{"compound": "Co2 Fe3 Ni2", "space_group": "Cm, No. 8", "method": "DFT-PBEsol", "N(E_F) [states/eV per atom]": 1.064, "degree of spin polarisation around E_F [%]": -65.99, "largest local magnetic moment (spin contribution) [μB]": 2.581}
{"compound": "Ba2 O6 Ru1 Ti1", "space_group": "Fm-3m, No. 225", "method": "DFT (LDA)", "N(E_F) [states/eV per atom]": 0.387, "degree of spin polarisation around E_F [%]": -29.46, "largest local magnetic moment (spin contribution) [μB]": 1.212}
{"compound": "In1 N2 Y1", "space_group": "P4/mmm, No. 123", "system": "under biaxial strain of +2% in the (001) plane, other dimensions fixed", "method": "DFT-PBEsol", "N(E_F) [states/eV per atom]": 0.036, "strain energy [meV atom⁻¹]": 12.13, "average of the two in-plane principal stresses (tension taken as positive) [GPa]": 6.967}
{"compound": "Ge5 Pb3", "space_group": "Cm, No. 8", "method": "DFT-PBE", "N(E_F) [states/eV per atom]": 0.222, "Hill-averaged shear modulus G_H [GPa]": 20.69, "VRH-averaged elastic modulus E [GPa]": 52.98}
{"compound": "Ni4 Pt1 Zn5", "space_group": "C2/m, No. 12", "system": "under uniaxial strain of +3% in the [100] direction", "method": "DFT-PBE", "remark": "doubtful", "N(E_F) [states/eV per atom]": 0.310}
{"compound": "Pd2BiSn", "space_group": "P-6m2", "method": "vdW-DF-cx", "N(E_F) [states/eV per atom]": 0.419, "mean Fermi speed [10⁵ m/s]": 7.745}
{"compound": "C1 Si2", "space_group": "C2/m, No. 12", "method": "DFT-PBE", "N(E_F) [states/eV per atom]": 0.196}
{"compound": "Nb1 S4 Ti1", "space_group": "Cmmm, No. 65", "method": "DFT-PBEsol", "N(E_F) [states/eV per atom]": 0.486}
{"compound": "Pt1 Se1 Te1", "space_group": "P3m1, No. 156", "system": "at 1 GPa", "method": "PBE+D3(BJ)", "N(E_F) [states/eV per atom]": 0.355}
{"compound": "Nb1 Si6 Ta2", "space_group": "C222, No. 21", "system": "(001) in-plane biaxial strain of -1.5%", "method": "DFT-PBE", "N(E_F) [states/eV per atom]": 0.376, "strain energy [meV atom⁻¹]": 8.943, "average of the two in-plane principal stresses (tension taken as positive) [GPa]": -6.581}
{"compound": "CuZnSn2O6", "space_group": "R3", "method": "DFT-PBE", "N(E_F) [states/eV per atom]": 0.486, "degree of spin polarisation around E_F [%]": -100, "largest local magnetic moment (spin contribution) [μB]": 0.629}
{"compound": "rock-salt vanadium(III) nitride", "method": "DFT-PBE", "N(E_F) [states/eV per atom]": 0.894, "mean Fermi speed [10⁵ m/s]": 4.306}
{"compound": "gallium monosulfide", "space_group": "Fm-3m, No. 225", "method": "PBE+D3(BJ)", "N(E_F) [states/eV per atom]": 0.443, "mean Fermi speed [10⁵ m/s]": 8.527}
{"compound": "fcc nickel", "method": "DFT-PBE", "N(E_F) [states/eV per atom]": 1.713, "mean Fermi speed [10⁵ m/s]": 2.867, "degree of spin polarisation around E_F [%]": -80.18, "Hill-averaged shear modulus G_H [GPa]": 93.91, "VRH-averaged elastic modulus E [GPa]": 243.0, "stiffness matrix element C11 [GPa]": 275.0, "experiment": "shear modulus = 75 GPa (fcc), Young's modulus = 205 GPa (fcc, polycrystal), C11 = 246.5 GPa (cubic, single crystal, 298 K)"}
{"compound": "Ga4 La1 Pt4 Y1", "space_group": "P4mm, No. 99", "system": "at 16 GPa", "method": "DFT-r2SCAN", "remark": "doubtful", "N(E_F) [states/eV per atom]": 0.501}
{"compound": "elemental selenium", "space_group": "C2/m, No. 12", "system": "at 1.5 GPa", "method": "SCAN", "remark": "doubtful: the k-mesh, or the interpolation on it, may be too coarse", "N(E_F) [states/eV per atom]": 0.073}
{"compound": "SrHfC4", "space_group": "C2/m", "method": "RPBE", "N(E_F) [states/eV per atom]": 0.243}
{"compound": "C1 O1 V2", "space_group": "R-3m, No. 166", "system": "at 3 GPa", "method": "DFT-r2SCAN", "N(E_F) [states/eV per atom]": 0.475, "mean Fermi speed [10⁵ m/s]": 4.432}
{"compound": "C1 Mo1 N1 Ta1", "space_group": "Cm, No. 8", "system": "at the lattice parameters of TaNbCN", "method": "rVV10", "N(E_F) [states/eV per atom]": 0.141}
{"compound": "Ir1 Mn6 Pt1", "space_group": "P-6m2, No. 187", "system": "(0001) in-plane biaxial strain of +1.5%", "method": "DFT-PBEsol", "N(E_F) [states/eV per atom]": 0.803}
{"compound": "Ag3 In1 O2", "space_group": "R-3m, No. 166", "method": "DFT-PBEsol", "remark": "doubtful: it relaxed to a cell whose proportions differ from the given one's by over 8%", "N(E_F) [states/eV per atom]": 0.149}
{"compound": "Bi2 Fe1 O6 Ru1", "space_group": "R3, No. 146", "system": "(0001) in-plane biaxial strain of +3%", "method": "DFT-PBEsol", "N(E_F) [states/eV per atom]": 0.564, "largest local magnetic moment (spin contribution) [μB]": 3.617, "strain energy [meV atom⁻¹]": 16.38, "average of the two in-plane principal stresses (tension taken as positive) [GPa]": 7.497}
{"compound": "Br2 Cs2 F4 Zr1", "space_group": "P4/mmm, No. 123", "system": "uniaxial [001] strain of +2%, laterally clamped", "method": "DFT-PBE", "remark": "doubtful", "N(E_F) [states/eV per atom]": 0.426}
{"compound": "TiGe2", "space_group": "Immm", "system": "on the lattice of TiSi2", "method": "r2SCAN+D3(BJ)", "N(E_F) [states/eV per atom]": 0.407, "mean Fermi speed [10⁵ m/s]": 7.120}